Within hybrid DFT (HSE06), Nb2InC in R3m, no. 160 is found to have an electronic density of states near the Fermi level (within about 0.4 eV) of 0.321 states/eV per atom.
BaHfSb2 in C2/m was studied in r2SCAN+SOC, where its electronic density of states near the Fermi level (within about 0.4 eV) equals 0.206 states/eV per atom.
Ga in R-3m, no. 166 was studied in hybrid DFT (HSE06), where its electronic density of states near the Fermi level (within about 0.4 eV) equals 0.194 states/eV per atom.
YRu2GeP in I4mm was studied in SOGGA, where its electronic density of states near the Fermi level (within about 0.4 eV) equals 0.395 states/eV per atom.
Hf6Se5S in P-62m was studied in DFT (r2SCAN), where its electronic density of states near the Fermi level (within about 0.4 eV) equals 0.301 states/eV per atom, its ω_max(Γ) of the simulation cell equals 292.4 cm-1 and its ΔE_mix vs. P63/mmc HfSe and P63/mmc HfS equals 8.705 meV atom⁻¹.
Within DFT (PBEsol), Co2PtNiAl2 in P-4m2, no. 115 is found to have an electronic density of states near the Fermi level (within about 0.4 eV) of 1.214 states/eV per atom and an ω_max(Γ) of the simulation cell of 415.2 cm-1.
Within DFT (PBEsol), Lu2HfC2 in Immm, no. 71 is found to have an electronic density of states near the Fermi level (within about 0.4 eV) of 0.438 states/eV per atom and an ω_max(Γ) of the simulation cell of 606.4 cm-1.
In2B2As3Sb in Cm, no. 8 was studied in hybrid DFT (HSE06), where its electronic density of states near the Fermi level (within about 0.4 eV) equals 0.088 states/eV per atom.
Within hybrid DFT (HSE06), rutile-type RuO2 is found to have an electronic density of states near the Fermi level (within about 0.4 eV) of 0.233 states/eV per atom.
Zr3PdPt2Zn3In3 in Imm2 (at 20 GPa) was studied in DFT (r2SCAN), where its electronic density of states near the Fermi level (within about 0.4 eV) equals 0.318 states/eV per atom.
Mg2ScAg in P4/mmm, no. 123 was studied in DFT (LDA), where its electronic density of states near the Fermi level (within about 0.4 eV) equals 0.744 states/eV per atom.
Within hybrid DFT (HSE06), La2CoNi5Cu4 in Cmmm, no. 65 (remark: doubtful: the average over energy may be far from the value at the Fermi level itself, and can even change the other way) is found to have an electronic density of states near the Fermi level (within about 0.4 eV) of 0.272 states/eV per atom.
Cu3SbTe2S2 in Cmm2, no. 35 was studied in hybrid DFT (HSE06), where its electronic density of states near the Fermi level (within about 0.4 eV) equals 0.190 states/eV per atom and its ΔE_mix vs. P-43m Cu3SbS4 and P-43m Cu3SbTe4 equals 47.24 meV atom⁻¹.
HgCu2S2Te in P3m1, no. 156 was studied in DFT (PBEsol), where its electronic density of states near the Fermi level (within about 0.4 eV) equals 0.602 states/eV per atom.
Li3HfZr2Se6 in P-31m, no. 162 was studied in rSCAN, where its electronic density of states near the Fermi level (within about 0.4 eV) equals 0.396 states/eV per atom.
MnCo2Al3 in Cmmm, no. 65 was studied in HISS (remark: not the ground state), where its electronic density of states near the Fermi level (within about 0.4 eV) equals 0.267 states/eV per atom and its largest on-site spin moment equals 3.830 μB.
TiAl in Pmma, no. 51 was studied in DFT (r2SCAN), where its electronic density of states near the Fermi level (within about 0.4 eV) equals 0.867 states/eV per atom, its free-carrier plasma energy averaged over all directions equals 3.692 eV and its direction-averaged ρλ equals 12.41 10⁻¹⁶ Ω m².
SnSi11 in P3m1 (on the lattice of GeSi11) was studied in DFT (PBEsol), where its electronic density of states near the Fermi level (within about 0.4 eV) equals 0.109 states/eV per atom.
1T-VSe2 in P-3m1 was studied in BEEF-vdW (remark: doubtful: it relaxed to a cell whose proportions differ from the given one's by over 8%), where its electronic density of states near the Fermi level (within about 0.4 eV) equals 0.671 states/eV per atom, its spin polarisation of the electronic states near the Fermi level equals 27.82 % and its largest on-site spin moment equals 0.867 μB.
Within rev-vdW-DF2, Cd3Y6Al2In in Immm is found to have an electronic density of states near the Fermi level (within about 0.4 eV) of 0.689 states/eV per atom.
TaVIr6Al4 in I4/mmm, no. 139 was studied in DFT (PBEsol), where its electronic density of states near the Fermi level (within about 0.4 eV) equals 0.373 states/eV per atom.
Within DFT (r2SCAN), TaNb3Ga2B2 in Cm, no. 8 is found to have an electronic density of states near the Fermi level (within about 0.4 eV) of 0.339 states/eV per atom, an ω_max(Γ) of the simulation cell of 696.7 cm-1 and a ΔE_mix vs. R3m Ta2GaB and R3m Nb2GaB of 2.106 meV atom⁻¹.
GeSn2 in P3m1, no. 156 was studied in MS-PBEl, where its electronic density of states near the Fermi level (within about 0.4 eV) equals 0.135 states/eV per atom.
MgTi2O4 in Fd-3m, no. 227 was studied in LDA+U, where its electronic density of states near the Fermi level (within about 0.4 eV) equals 0.549 states/eV per atom.